Relaxed structures from a DFT study of Mo substituting for Al at the coincidence interface of NiAl(110) with bcc Ta(110)

They can include metastable forms and reference structures, such as a clean host or a free molecule. Learned potentials proposed many of the starting structures, and made any amorphous part.

A periodic cell (Al47MoNi48Ta36), relaxed in r2SCAN with the first 21 atoms held:
132
Lattice="8.5906 0 0 2.8635 8.0993 0 1.9081 0.719 25.8135" pbc="T T T"
Ta 4.364 1.773 21.035
Ta 7.228 1.773 21.035
Ta 10.091 1.773 21.035
Ta 4.667 7.039 21.037
Ta 7.531 7.039 21.037
Ta 10.395 7.039 21.037
Ta 3.089 4.404 21.104
Ta 5.953 4.404 21.104
Ta 8.816 4.404 21.104
Ni 4.522 8.462 23.332
Ni 7.386 8.462 23.332
Ni 10.249 8.462 23.332
Al 3.049 2.422 23.39
Al 5.913 2.422 23.39
Al 8.776 2.422 23.39
Ni 4.52 4.415 23.36
Ni 7.384 4.415 23.36
Ni 10.247 4.415 23.36
Al 5.99 6.406 23.39
Al 8.854 6.406 23.39
Al 11.718 6.406 23.39
Al 1.173 1.679 1.615
Al 4.036 1.679 1.615
Al 6.901 1.679 1.615
Ni 2.608 3.705 1.612
Ni 5.471 3.705 1.612
Ni 8.334 3.704 1.612
Al 4.043 5.73 1.613
Al 6.906 5.73 1.614
Al 9.768 5.729 1.613
Ni 5.471 7.754 1.609
Ni 8.335 7.755 1.609
Ni 11.198 7.753 1.608
Ni 2.604 1.682 3.646
Ni 5.469 1.682 3.643
Ni 8.332 1.679 3.643
Al 4.036 3.709 3.635
Al 6.902 3.709 3.634
Al 9.763 3.71 3.634
Ni 2.606 5.737 3.635
Ni 5.469 5.737 3.641
Ni 8.332 5.737 3.639
Al 4.038 7.759 3.637
Al 6.9 7.76 3.638
Al 9.764 7.759 3.637
Al 1.167 1.691 5.669
Al 4.038 1.691 5.668
Al 6.898 1.691 5.666
Ni 2.599 3.712 5.657
Ni 5.469 3.715 5.654
Ni 8.33 3.717 5.659
Al 4.031 5.742 5.662
Al 6.9 5.743 5.663
Al 9.764 5.743 5.663
Ni 5.466 7.77 5.67
Ni 8.332 7.767 5.664
Ni 11.194 7.771 5.663
Ni 2.601 1.696 7.688
Ni 5.475 1.701 7.695
Ni 8.317 1.706 7.7
Al 4.03 3.721 7.672
Al 6.893 3.72 7.684
Al 9.755 3.724 7.681
Ni 2.599 5.746 7.69
Ni 5.464 5.744 7.678
Ni 8.33 5.748 7.691
Al 4.029 7.771 7.697
Al 6.904 7.772 7.696
Al 9.764 7.774 7.7
Al 4.026 1.693 9.713
Al 9.764 1.697 9.71
Ni 2.591 3.705 9.687
Ni 5.446 3.697 9.687
Ni 8.316 3.703 9.698
Al 4.038 5.747 9.704
Al 6.885 5.744 9.701
Al 9.755 5.764 9.723
Ni 5.472 7.79 9.72
Ni 8.336 7.781 9.733
Ni 11.203 7.776 9.745
Al 6.895 1.677 9.783
Al 6.83 3.735 11.704
Al 3.978 3.773 11.709
Al 9.732 3.795 11.711
Ni 8.29 5.711 11.72
Ni 11.2 5.745 11.742
Al 6.953 7.744 11.73
Al 4.084 7.757 11.749
Ni 2.597 1.715 11.77
Ni 5.37 1.75 11.778
Ni 8.428 1.758 11.772
Ni 5.462 5.749 11.757
Mo 9.823 7.805 11.954
Ta 9.742 5.729 14.048
Ta 4 5.792 14.008
Ta 6.896 5.759 13.994
Ta 2.408 3.11 14.069
Ta 8.132 3.141 14.053
Ta 5.256 3.159 14.069
Ta 5.685 8.414 14.083
Ta 8.557 8.405 14.101
Ta 11.453 8.476 14.135
Ta 4.074 1.704 16.38
Ta 6.938 1.722 16.39
Ta 9.802 1.71 16.391
Ta 3.125 4.421 16.407
Ta 5.986 4.434 16.411
Ta 8.848 4.42 16.415
Ta 4.96 7.099 16.42
Ta 7.82 7.081 16.434
Ta 10.681 7.093 16.437
Ta 5.046 3.07 18.687
Ta 7.913 3.07 18.696
Ta 10.776 3.074 18.698
Ta 4.013 5.737 18.704
Ta 6.873 5.737 18.705
Ta 9.737 5.74 18.703
Ta 5.947 8.461 18.743
Ta 8.807 8.461 18.744
Ta 11.671 8.459 18.75
Ni 4.508 2.372 25.402
Ni 7.372 2.371 25.403
Ni 10.235 2.371 25.403
Al 5.949 4.418 25.402
Al 8.813 4.418 25.402
Al 11.676 4.418 25.403
Ni 4.528 6.466 25.402
Ni 7.391 6.465 25.402
Ni 10.255 6.466 25.401
Al 5.951 8.469 25.385
Al 8.814 8.469 25.385
Al 11.677 8.469 25.384

A periodic cell (Al47MoNi48Ta36), relaxed in r2SCAN with the first 21 atoms held:
132
Lattice="8.5906 0 0 2.8635 8.0993 0 1.9081 0.719 25.8135" pbc="T T T"
Ta 4.364 1.773 21.035
Ta 7.228 1.773 21.035
Ta 10.091 1.773 21.035
Ta 4.667 7.039 21.037
Ta 7.531 7.039 21.037
Ta 10.395 7.039 21.037
Ta 3.089 4.404 21.104
Ta 5.953 4.404 21.104
Ta 8.816 4.404 21.104
Ni 4.522 8.462 23.332
Ni 7.386 8.462 23.332
Ni 10.249 8.462 23.332
Al 3.049 2.422 23.39
Al 5.913 2.422 23.39
Al 8.776 2.422 23.39
Ni 4.52 4.415 23.36
Ni 7.384 4.415 23.36
Ni 10.247 4.415 23.36
Al 5.99 6.406 23.39
Al 8.854 6.406 23.39
Al 11.718 6.406 23.39
Al 1.179 1.668 1.614
Al 4.044 1.668 1.614
Al 6.906 1.668 1.614
Ni 2.614 3.69 1.617
Ni 5.477 3.692 1.617
Ni 8.341 3.693 1.617
Al 4.049 5.716 1.614
Al 6.911 5.717 1.613
Al 9.777 5.717 1.613
Ni 5.477 7.742 1.603
Ni 8.341 7.741 1.603
Ni 11.206 7.742 1.604
Ni 2.614 1.662 3.641
Ni 5.479 1.662 3.644
Ni 8.341 1.664 3.642
Al 4.047 3.691 3.641
Al 6.909 3.692 3.641
Al 9.774 3.692 3.64
Ni 2.615 5.721 3.639
Ni 5.479 5.721 3.642
Ni 8.342 5.721 3.636
Al 4.046 7.741 3.63
Al 6.911 7.741 3.63
Al 9.775 7.741 3.629
Ni 5.477 7.742 5.648
Al 1.184 1.666 5.665
Al 4.044 1.667 5.665
Al 6.915 1.666 5.666
Ni 2.614 3.69 5.669
Ni 5.48 3.686 5.675
Ni 8.343 3.685 5.668
Al 4.046 5.713 5.664
Al 6.915 5.715 5.663
Al 9.773 5.714 5.663
Ni 8.346 7.745 5.65
Ni 11.207 7.74 5.653
Ni 2.608 1.66 7.692
Ni 5.48 1.666 7.682
Ni 8.353 1.657 7.697
Al 4.041 3.689 7.693
Al 6.915 3.691 7.695
Al 9.771 3.687 7.699
Ni 2.615 5.713 7.693
Ni 5.481 5.717 7.682
Ni 8.346 5.714 7.692
Al 4.051 7.741 7.684
Al 6.915 7.739 7.672
Al 9.78 7.736 7.679
Al 4.055 1.67 9.709
Al 6.902 1.667 9.708
Ni 2.612 3.682 9.724
Ni 5.47 3.677 9.713
Ni 8.327 3.684 9.736
Al 4.057 5.724 9.705
Al 6.908 5.719 9.71
Al 9.777 5.7 9.726
Ni 5.498 7.765 9.693
Ni 8.354 7.759 9.688
Ni 11.215 7.761 9.699
Al 9.773 1.683 9.776
Al 3.995 3.731 11.723
Al 6.854 3.721 11.741
Ni 11.236 5.746 11.732
Al 4.109 7.741 11.709
Al 6.97 7.699 11.716
Al 9.804 7.679 11.717
Ni 2.708 1.631 11.771
Ni 8.229 1.627 11.773
Ni 5.475 1.668 11.767
Ni 5.477 5.723 11.761
Ni 8.342 5.712 11.765
Mo 9.715 3.652 11.925
Ta 6.935 5.739 14.014
Ta 4.048 5.775 13.998
Ta 2.391 3.139 14.092
Ta 5.267 3.118 14.082
Ta 8.093 3.062 14.127
Ta 9.787 5.8 14.058
Ta 5.701 8.38 14.072
Ta 8.551 8.424 14.07
Ta 11.417 8.395 14.06
Ta 4.048 1.711 16.38
Ta 6.911 1.705 16.391
Ta 9.774 1.695 16.388
Ta 3.117 4.445 16.424
Ta 5.976 4.427 16.412
Ta 8.842 4.436 16.429
Ta 4.952 7.096 16.42
Ta 7.811 7.108 16.416
Ta 10.682 7.107 16.427
Ta 5.034 3.076 18.696
Ta 7.9 3.077 18.701
Ta 10.764 3.073 18.695
Ta 4.006 5.745 18.707
Ta 6.869 5.745 18.705
Ta 9.736 5.742 18.704
Ta 5.934 8.462 18.733
Ta 8.795 8.462 18.743
Ta 11.659 8.465 18.743
Ni 4.511 2.366 25.402
Ni 7.375 2.365 25.402
Ni 10.239 2.365 25.402
Al 5.954 4.413 25.405
Al 8.816 4.413 25.404
Al 11.68 4.413 25.404
Ni 4.531 6.461 25.401
Ni 7.395 6.461 25.401
Ni 10.258 6.46 25.402
Al 5.954 8.463 25.382
Al 8.817 8.463 25.382
Al 11.681 8.463 25.383

A periodic cell (Al47MoNi48Ta36), relaxed in r2SCAN with the first 21 atoms held:
132
Lattice="8.5906 0 0 2.8635 8.0993 0 1.9081 0.719 25.8135" pbc="T T T"
Ta 4.364 1.773 21.035
Ta 7.228 1.773 21.035
Ta 10.091 1.773 21.035
Ta 4.667 7.039 21.037
Ta 7.531 7.039 21.037
Ta 10.395 7.039 21.037
Ta 3.089 4.404 21.104
Ta 5.953 4.404 21.104
Ta 8.816 4.404 21.104
Ni 4.522 8.462 23.332
Ni 7.386 8.462 23.332
Ni 10.249 8.462 23.332
Al 3.049 2.422 23.39
Al 5.913 2.422 23.39
Al 8.776 2.422 23.39
Ni 4.52 4.415 23.36
Ni 7.384 4.415 23.36
Ni 10.247 4.415 23.36
Al 5.99 6.406 23.39
Al 8.854 6.406 23.39
Al 11.718 6.406 23.39
Al 1.178 1.679 1.614
Al 4.043 1.68 1.615
Al 6.903 1.679 1.615
Ni 2.614 3.706 1.615
Ni 5.476 3.708 1.618
Ni 8.338 3.703 1.61
Al 4.047 5.73 1.608
Al 6.911 5.729 1.609
Al 9.774 5.728 1.608
Ni 5.477 7.755 1.6
Ni 8.339 7.75 1.608
Ni 11.202 7.752 1.604
Ni 2.613 1.685 3.646
Ni 8.339 1.677 3.646
Al 4.043 3.709 3.636
Al 6.91 3.708 3.635
Al 9.769 3.71 3.632
Ni 2.612 5.739 3.632
Ni 5.476 5.738 3.632
Ni 8.34 5.739 3.632
Al 4.046 7.76 3.626
Al 6.906 7.761 3.629
Al 9.771 7.76 3.629
Ni 5.475 1.681 3.655
Ni 5.473 7.76 5.646
Ni 11.206 7.76 5.646
Al 1.181 1.691 5.667
Al 4.037 1.691 5.673
Al 6.914 1.692 5.672
Ni 2.608 3.721 5.655
Ni 5.476 3.711 5.66
Ni 8.342 3.721 5.655
Al 4.045 5.739 5.657
Al 6.908 5.74 5.653
Al 9.771 5.741 5.657
Ni 8.339 7.769 5.651
Ni 2.588 1.691 7.717
Ni 5.476 1.696 7.69
Ni 8.363 1.699 7.717
Al 4.04 3.719 7.681
Al 6.907 3.72 7.682
Al 9.769 3.727 7.695
Ni 2.612 5.746 7.668
Ni 5.48 5.738 7.672
Ni 8.336 5.753 7.672
Al 4.046 7.764 7.69
Al 6.908 7.772 7.678
Al 9.776 7.773 7.679
Al 4.06 1.702 9.727
Al 6.891 1.7 9.727
Ni 2.619 3.722 9.726
Ni 5.47 3.711 9.704
Ni 8.313 3.723 9.727
Al 4.049 5.753 9.708
Al 6.908 5.752 9.706
Al 9.767 5.75 9.708
Ni 5.5 7.779 9.723
Ni 8.345 7.791 9.702
Ni 11.199 7.78 9.721
Mo 9.771 1.702 9.808
Al 4.025 3.784 11.73
Al 6.854 3.773 11.735
Al 6.962 7.741 11.736
Al 9.792 7.731 11.73
Ni 2.674 1.714 11.815
Ni 5.474 1.709 11.791
Ni 8.276 1.703 11.813
Al 9.734 3.779 11.754
Ni 8.331 5.747 11.764
Ni 5.486 5.765 11.764
Ni 11.203 5.756 11.765
Al 4.084 7.735 11.756
Ta 4.045 5.761 14.018
Ta 6.905 5.767 14.017
Ta 9.766 5.772 14.017
Ta 2.476 3.136 14.097
Ta 5.331 3.124 14.078
Ta 8.192 3.129 14.097
Ta 5.632 8.402 14.103
Ta 8.493 8.405 14.082
Ta 11.348 8.396 14.1
Ta 4.063 1.711 16.384
Ta 6.923 1.709 16.384
Ta 9.789 1.71 16.381
Ta 3.122 4.433 16.42
Ta 5.986 4.429 16.416
Ta 8.846 4.433 16.42
Ta 4.95 7.098 16.43
Ta 7.81 7.101 16.426
Ta 10.673 7.098 16.43
Ta 5.045 3.075 18.697
Ta 7.906 3.074 18.698
Ta 10.77 3.074 18.698
Ta 4.007 5.742 18.705
Ta 6.871 5.743 18.704
Ta 9.734 5.744 18.706
Ta 5.933 8.464 18.744
Ta 8.795 8.464 18.744
Ta 11.66 8.464 18.744
Ni 4.511 2.37 25.401
Ni 7.374 2.37 25.402
Ni 10.237 2.372 25.402
Al 5.953 4.417 25.404
Al 8.814 4.417 25.403
Al 11.68 4.417 25.403
Ni 4.53 6.466 25.398
Ni 7.394 6.466 25.398
Ni 10.257 6.465 25.398
Al 5.952 8.469 25.382
Al 8.818 8.469 25.382
Al 11.679 8.469 25.383

A periodic cell (Al47MoNi48Ta36), relaxed in r2SCAN with the first 21 atoms held:
132
Lattice="8.5906 0 0 2.8635 8.0993 0 1.9081 0.719 25.8135" pbc="T T T"
Ta 4.364 1.773 21.035
Ta 7.228 1.773 21.035
Ta 10.091 1.773 21.035
Ta 4.667 7.039 21.037
Ta 7.531 7.039 21.037
Ta 10.395 7.039 21.037
Ta 3.089 4.404 21.104
Ta 5.953 4.404 21.104
Ta 8.816 4.404 21.104
Ni 4.522 8.462 23.332
Ni 7.386 8.462 23.332
Ni 10.249 8.462 23.332
Al 3.049 2.422 23.39
Al 5.913 2.422 23.39
Al 8.776 2.422 23.39
Ni 4.52 4.415 23.36
Ni 7.384 4.415 23.36
Ni 10.247 4.415 23.36
Al 5.99 6.406 23.39
Al 8.854 6.406 23.39
Al 11.718 6.406 23.39
Al 1.178 1.678 1.609
Al 4.041 1.677 1.61
Al 6.905 1.677 1.609
Ni 2.613 3.705 1.608
Ni 5.475 3.699 1.615
Ni 8.34 3.7 1.613
Al 4.049 5.728 1.607
Al 6.909 5.726 1.607
Al 9.774 5.727 1.607
Ni 8.339 7.75 1.599
Ni 5.477 7.755 1.606
Ni 11.203 7.754 1.603
Ni 2.613 1.677 3.64
Ni 5.475 1.679 3.639
Ni 8.34 1.679 3.639
Al 4.043 3.708 3.629
Al 6.907 3.705 3.63
Al 9.774 3.706 3.63
Ni 2.614 5.74 3.63
Ni 5.477 5.735 3.637
Ni 8.339 5.73 3.63
Al 4.045 7.757 3.625
Al 6.91 7.755 3.624
Al 9.769 7.757 3.625
Ni 2.617 3.702 5.647
Ni 8.335 3.704 5.646
Al 9.772 5.735 5.65
Ni 5.476 7.765 5.646
Ni 8.335 7.768 5.64
Ni 11.208 7.767 5.64
Al 1.18 1.688 5.665
Al 4.045 1.686 5.662
Al 6.908 1.684 5.664
Ni 5.476 3.707 5.652
Al 4.047 5.735 5.652
Al 6.906 5.736 5.652
Ni 2.619 1.682 7.69
Ni 5.471 1.697 7.691
Ni 8.339 1.689 7.687
Al 4.045 3.715 7.682
Al 6.904 3.713 7.682
Al 9.769 3.702 7.671
Ni 2.615 5.734 7.671
Ni 5.476 5.74 7.679
Ni 8.338 5.741 7.67
Al 4.048 7.766 7.681
Al 6.91 7.764 7.681
Al 9.774 7.776 7.67
Al 4.044 1.695 9.736
Al 6.904 1.704 9.738
Al 9.774 1.687 9.738
Ni 2.6 3.683 9.716
Ni 5.465 3.7 9.718
Ni 8.337 3.688 9.716
Al 4.054 5.748 9.714
Al 6.9 5.745 9.714
Mo 9.772 5.746 9.698
Ni 5.488 7.791 9.717
Ni 8.354 7.808 9.721
Ni 11.206 7.803 9.719
Al 9.738 3.738 11.745
Al 4.005 3.765 11.736
Al 6.878 3.761 11.736
Al 4.078 7.742 11.739
Al 6.949 7.738 11.739
Al 9.808 7.766 11.749
Ni 2.623 1.694 11.804
Ni 5.461 1.712 11.804
Ni 8.338 1.704 11.813
Ni 5.477 5.749 11.771
Ni 8.367 5.753 11.761
Ni 11.18 5.752 11.762
Ta 4.049 5.763 14.031
Ta 6.903 5.763 14.03
Ta 9.771 5.762 14.017
Ta 2.482 3.121 14.098
Ta 5.344 3.138 14.081
Ta 8.204 3.129 14.094
Ta 5.621 8.386 14.086
Ta 8.483 8.402 14.103
Ta 11.353 8.394 14.099
Ta 4.063 1.707 16.382
Ta 6.928 1.71 16.387
Ta 9.789 1.704 16.387
Ta 3.124 4.429 16.425
Ta 5.986 4.428 16.425
Ta 8.852 4.428 16.423
Ta 4.949 7.097 16.435
Ta 7.812 7.096 16.435
Ta 10.674 7.097 16.433
Ta 5.046 3.072 18.699
Ta 7.908 3.074 18.699
Ta 10.772 3.072 18.698
Ta 4.008 5.741 18.709
Ta 6.872 5.742 18.709
Ta 9.735 5.741 18.709
Ta 5.933 8.464 18.746
Ta 8.796 8.463 18.745
Ta 11.66 8.463 18.746
Ni 4.511 2.37 25.399
Ni 7.374 2.37 25.399
Ni 10.238 2.369 25.399
Al 5.954 4.418 25.402
Al 8.815 4.417 25.403
Al 11.678 4.417 25.402
Ni 4.53 6.464 25.397
Ni 7.394 6.465 25.398
Ni 10.258 6.465 25.397
Al 5.953 8.467 25.381
Al 8.815 8.467 25.381
Al 11.68 8.467 25.381

A slab (Al47MoNi48Ta36), relaxed in r2SCAN with the first 21 atoms held:
132
Lattice="8.5906 0 0 2.8635 8.0993 0 0 0 36.48" pbc="T T F"
Ta 1.503 1.775 13.38
Ta 4.367 1.775 13.38
Ta 7.23 1.775 13.38
Ta 3.086 4.408 13.448
Ta 5.95 4.408 13.448
Ta 8.814 4.408 13.448
Ta 4.67 7.041 13.38
Ta 7.533 7.041 13.38
Ta 10.397 7.041 13.38
Ni 1.654 0.359 15.676
Ni 4.518 0.359 15.676
Ni 7.381 0.359 15.676
Al 3.048 2.416 15.734
Al 5.911 2.416 15.734
Al 8.775 2.416 15.734
Ni 1.654 4.408 15.704
Ni 4.518 4.408 15.704
Ni 7.382 4.408 15.704
Al 3.125 6.4 15.734
Al 5.989 6.4 15.734
Al 8.852 6.4 15.734
Ta 0.221 0.36 6.503
Ta 3.085 0.36 6.503
Ta 5.949 0.36 6.503
Ta 2.129 3.048 6.501
Ta 4.993 3.049 6.501
Ta 7.856 3.048 6.501
Ta 4.041 5.77 6.501
Ta 6.905 5.771 6.501
Ta 9.768 5.771 6.501
Ta 1.189 1.707 8.743
Ta 4.052 1.707 8.743
Ta 6.916 1.707 8.743
Ta 3.085 4.409 8.725
Ta 5.949 4.409 8.725
Ta 8.812 4.409 8.725
Ta 4.981 7.112 8.743
Ta 7.845 7.112 8.743
Ta 10.709 7.112 8.743
Ta 2.166 3.08 11.047
Ta 5.03 3.08 11.048
Ta 7.893 3.08 11.048
Ta 4.004 5.738 11.048
Ta 6.868 5.738 11.047
Ta 9.732 5.738 11.047
Ta 0.222 0.36 11.1
Ta 3.086 0.359 11.099
Ta 5.949 0.359 11.099
Al 0.223 0.358 17.729
Al 3.087 0.357 17.73
Al 5.949 0.357 17.73
Ni 1.645 2.36 17.744
Ni 4.508 2.36 17.744
Ni 7.371 2.36 17.744
Al 3.086 4.408 17.75
Ni 4.528 6.454 17.747
Ni 7.392 6.456 17.747
Ni 10.255 6.456 17.747
Al 5.951 4.408 17.75
Al 8.813 4.409 17.75
Ni 1.654 0.358 19.767
Ni 4.518 0.359 19.77
Ni 7.382 0.357 19.765
Al 3.083 2.382 19.769
Al 5.947 2.382 19.77
Al 8.811 2.382 19.769
Ni 1.655 4.405 19.775
Ni 4.518 4.406 19.774
Ni 7.382 4.404 19.779
Al 3.089 6.431 19.774
Al 5.954 6.431 19.775
Al 8.815 6.431 19.775
Al 0.221 0.355 21.793
Al 3.086 0.355 21.793
Al 5.952 0.354 21.792
Ni 1.654 2.377 21.794
Ni 4.517 2.377 21.793
Ni 7.382 2.376 21.793
Al 3.088 4.406 21.798
Al 5.948 4.407 21.797
Al 8.814 4.406 21.798
Ni 4.517 6.438 21.805
Ni 7.382 6.434 21.809
Ni 10.247 6.43 21.805
Ni 1.655 0.359 23.816
Ni 4.517 0.36 23.813
Ni 7.381 0.362 23.814
Al 3.085 2.383 23.82
Al 5.95 2.38 23.816
Al 8.814 2.377 23.82
Ni 1.654 4.4 23.823
Ni 4.519 4.398 23.822
Ni 7.382 4.399 23.821
Al 3.086 6.429 23.838
Al 5.949 6.428 23.828
Al 8.815 6.43 23.828
Al 3.088 0.353 25.844
Al 5.945 0.355 25.844
Ni 1.654 2.378 25.84
Ni 4.518 2.373 25.845
Ni 7.382 2.383 25.845
Al 5.955 4.402 25.847
Al 8.811 4.403 25.848
Al 0.225 0.346 25.853
Al 3.084 4.41 25.856
Ni 4.535 6.423 25.88
Ni 7.382 6.428 25.857
Ni 10.229 6.433 25.88
Ni 1.678 0.352 27.877
Ni 4.517 0.369 27.87
Ni 7.358 0.352 27.868
Al 3.088 2.385 27.875
Al 5.95 2.377 27.878
Al 8.811 2.369 27.875
Ni 1.63 4.402 27.881
Ni 4.541 4.402 27.871
Ni 7.383 4.385 27.874
Al 5.984 6.427 27.895
Al 8.779 6.428 27.894
Mo 3.086 6.427 27.959
Ni 1.654 2.377 29.795
Ni 4.523 2.373 29.8
Ni 7.377 2.38 29.801
Ni 4.576 6.43 29.831
Ni 7.382 6.426 29.846
Ni 10.187 6.423 29.83
Al 0.216 0.378 29.983
Al 3.097 0.363 30.012
Al 5.946 0.356 30.01
Al 3.093 4.375 29.983
Al 5.953 4.397 30.011
Al 8.803 4.39 30.014

A slab (Al47MoNi48Ta36), relaxed in r2SCAN with the first 21 atoms held:
132
Lattice="8.5906 0 0 2.8635 8.0993 0 0 0 36.48" pbc="T T F"
Ta 1.503 1.775 13.38
Ta 4.367 1.775 13.38
Ta 7.23 1.775 13.38
Ta 3.086 4.408 13.448
Ta 5.95 4.408 13.448
Ta 8.814 4.408 13.448
Ta 4.67 7.041 13.38
Ta 7.533 7.041 13.38
Ta 10.397 7.041 13.38
Ni 1.654 0.359 15.676
Ni 4.518 0.359 15.676
Ni 7.381 0.359 15.676
Al 3.048 2.416 15.734
Al 5.911 2.416 15.734
Al 8.775 2.416 15.734
Ni 1.654 4.408 15.704
Ni 4.518 4.408 15.704
Ni 7.382 4.408 15.704
Al 3.125 6.4 15.734
Al 5.989 6.4 15.734
Al 8.852 6.4 15.734
Ta 0.222 0.36 6.503
Ta 3.085 0.36 6.503
Ta 5.949 0.36 6.503
Ta 2.129 3.049 6.501
Ta 4.993 3.049 6.501
Ta 7.856 3.049 6.501
Ta 4.041 5.771 6.501
Ta 6.905 5.771 6.501
Ta 9.768 5.771 6.501
Ta 1.189 1.707 8.743
Ta 4.053 1.707 8.743
Ta 6.916 1.707 8.743
Ta 3.085 4.409 8.725
Ta 5.949 4.409 8.725
Ta 8.812 4.409 8.725
Ta 4.982 7.112 8.743
Ta 7.845 7.112 8.743
Ta 10.709 7.112 8.743
Ta 2.166 3.08 11.048
Ta 5.03 3.08 11.048
Ta 7.893 3.08 11.048
Ta 4.005 5.738 11.047
Ta 6.868 5.738 11.047
Ta 9.732 5.738 11.047
Ta 0.222 0.359 11.1
Ta 3.086 0.36 11.099
Ta 5.949 0.359 11.099
Al 0.223 0.358 17.729
Al 3.087 0.358 17.73
Al 5.949 0.358 17.73
Ni 1.645 2.359 17.746
Ni 4.508 2.36 17.744
Ni 7.372 2.361 17.747
Al 3.086 4.407 17.748
Al 5.95 4.407 17.747
Al 8.814 4.408 17.748
Ni 4.528 6.454 17.747
Ni 7.392 6.455 17.744
Ni 10.255 6.456 17.746
Ni 1.655 0.356 19.767
Ni 4.518 0.357 19.769
Ni 7.382 0.357 19.767
Al 3.085 2.382 19.772
Al 5.945 2.381 19.771
Al 8.812 2.381 19.772
Ni 1.655 4.406 19.772
Ni 4.519 4.408 19.77
Ni 7.381 4.405 19.77
Al 3.088 6.431 19.772
Al 5.955 6.432 19.771
Al 8.815 6.431 19.772
Al 0.223 0.356 21.794
Al 3.09 0.357 21.797
Al 5.946 0.354 21.797
Ni 1.656 2.38 21.797
Ni 4.519 2.38 21.801
Ni 7.379 2.373 21.793
Al 3.088 4.407 21.793
Al 5.95 4.406 21.794
Al 8.812 4.405 21.793
Ni 4.521 6.438 21.793
Ni 7.381 6.431 21.801
Ni 10.245 6.431 21.797
Ni 7.38 0.348 23.817
Ni 1.657 0.362 23.817
Ni 4.518 0.355 23.841
Al 3.088 2.379 23.825
Al 5.951 2.377 23.822
Al 8.811 2.381 23.816
Ni 1.655 4.405 23.816
Ni 4.52 4.402 23.817
Ni 7.38 4.408 23.817
Al 3.09 6.428 23.816
Al 5.949 6.433 23.822
Al 8.812 6.431 23.825
Al 0.223 0.355 25.843
Ni 1.644 2.384 25.843
Ni 7.387 2.39 25.843
Al 3.087 4.399 25.84
Al 5.95 4.404 25.836
Al 8.814 4.41 25.839
Ni 4.513 6.419 25.843
Ni 10.256 6.425 25.843
Al 3.076 0.355 25.862
Al 5.961 0.354 25.862
Ni 4.524 2.375 25.863
Ni 7.377 6.434 25.863
Ni 1.655 4.403 27.845
Ni 1.601 0.352 27.908
Ni 4.518 0.354 27.887
Ni 7.436 0.355 27.909
Al 3.077 2.372 27.867
Al 5.963 2.366 27.872
Al 8.811 2.395 27.871
Ni 4.533 4.386 27.855
Ni 7.368 4.421 27.855
Al 3.09 6.412 27.871
Al 5.937 6.441 27.872
Al 8.823 6.435 27.867
Ni 1.65 2.38 29.804
Ni 4.515 2.382 29.777
Ni 7.394 2.382 29.808
Ni 4.507 6.423 29.808
Ni 7.386 6.423 29.777
Ni 10.25 6.426 29.804
Al 3.073 0.349 29.999
Mo 0.223 0.353 30
Al 5.964 0.357 29.999
Al 3.085 4.412 29.969
Al 5.95 4.403 29.971
Al 8.816 4.394 29.97
